Calculated properties

DFT (PBEsol) predicts that ordered In<sub>0.5</sub>Ga<sub>0.5</sub>As<sub>0.5</sub>Sb<sub>0.5</sub> [No. 160] has a density of states within about 0.4 eV of the Fermi level of 0.128 states/eV per atom.

LAK predicts that the Sb<sub>Se</sub> defect in FeSe (ferrous selenide) [No. 129] (6.25% Sb-doped) (remark: doubtful) has a density of states within about 0.4 eV of the Fermi level of 0.788 states/eV per atom.

r2SCAN meta-GGA predicts that B2 ScCu [Pm-3m] has a density of states within about 0.4 eV of the Fermi level of 0.698 states/eV per atom, a shear modulus (Hill average) of 43.30 GPa, a Young's modulus (Hill average) of 112.9 GPa, an elastic constant C11 of 141.4 GPa, an elastic constant C12 of 73.22 GPa and an elastic constant C44 of 50.83 GPa.

DFT-LDA predicts that the Ta<sub>Zr</sub> defect in ZrMoTe<sub>4</sub> [No. 11] (12.5% Ta-doped) has a density of states within about 0.4 eV of the Fermi level of 0.471 states/eV per atom.

DFT-LDA gives the V<sub>Ti</sub><sup>×</sup> defect in TiMoS<sub>2</sub>Te<sub>2</sub> [No. 156] (periodic cell with 24 atoms) a density of states within about 0.4 eV of the Fermi level of 0.266 states/eV per atom.

optB88-vdW predicts that the Cu<sub>i</sub><sup>×</sup> defect in PtCuAl<sub>4</sub> [No. 166] (periodic cell with 24 atoms) has a density of states within about 0.4 eV of the Fermi level of 0.318 states/eV per atom.

DFT-LDA predicts that MoReS<sub>4</sub> [No. 12] has a density of states within about 0.4 eV of the Fermi level of 0.392 states/eV per atom.

DFT-LDA predicts that the Cr<sub>Nb</sub> defect in SnNbS<sub>4</sub> [No. 156] (site fraction 1/4) has a density of states within about 0.4 eV of the Fermi level of 0.277 states/eV per atom, a spin polarisation near the Fermi level of -0.47 %, a net spin moment of the cell of 2.734 μB and a largest spin moment on one atom of 2.453 μB.

DFT (PBEsol) predicts that the Hg<sub>Al</sub> defect (site 5 of 5) in GaAl<sub>5</sub>N<sub>3</sub>As<sub>3</sub> [No. 156] (20% Hg-doped) has a density of states within about 0.4 eV of the Fermi level of 0.168 states/eV per atom.

DFT (PBE) gives the O<sub>N</sub> defect (next to 2 Mo and 4 W) in ordered W<sub>0.5</sub>Mo<sub>0.5</sub>N [No. 25] (site fraction 1/16) a density of states within about 0.4 eV of the Fermi level of 0.527 states/eV per atom.

DFT (PBEsol) predicts that a neutral Ga-on-Cu antisite in LaCuGa3 [I4mm] (25-atom cell) has a density of states within about 0.4 eV of the Fermi level of 0.295 states/eV per atom.

DFT (PBEsol) predicts that the V<sub>S</sub><sup>×</sup> defect in zirconium carbosulfide MAX phase [No. 194] (periodic cell with 32 atoms) has a density of states within about 0.4 eV of the Fermi level of 0.270 states/eV per atom.

DFT (PBEsol) gives the V<sub>B</sub><sup>×</sup> defect (site 1 of 3) in ThTiB<sub>4</sub> [No. 65] (periodic cell with 24 atoms) a density of states within about 0.4 eV of the Fermi level of 0.388 states/eV per atom.

optB88-vdW gives the Si<sub>Al</sub> defect (next to 8 Al, 2 Ta and 2 Ti) in TiTaAl<sub>6</sub> [No. 123] (site fraction 1/24) a density of states within about 0.4 eV of the Fermi level of 0.282 states/eV per atom.

r2SCAN meta-GGA predicts that the V<sub>Ti</sub><sup>×</sup> defect in NaTiO<sub>2</sub> [No. 160] (periodic cell with 28 atoms) (remark: doubtful: the average over energy may be far from the value at the Fermi level itself, and can even change the other way) has a density of states within about 0.4 eV of the Fermi level of 0.337 states/eV per atom.

DFT (PBE) gives the La<sub>Rb</sub> defect in RbCu<sub>4</sub>S<sub>3</sub> [No. 123] (site fraction 1/4) (remark: doubtful) a density of states within about 0.4 eV of the Fermi level of 0.271 states/eV per atom.